Simulation summary

HfO2 (amorphous, 6.7 surface F per nm²), surface F atom (bonded to Hf; 1.7 Å below the adsorbate-free surface's top heavy atom) beside intact adsorbed CO2, at a coverage of 0.84/nm² / r2SCAN ΔSCF on r2SCAN+rVV10 geometries (remark: its lab check passed, but had no case like this; one small patch, and a learned potential made the glass; the surface is metastable, as it has a lower form; a bond of the surface opens) / F 1s core-level binding energy (CLBE, from the surface's pre-adsorption vacuum level, aligned to one measured peak): 690.50 eV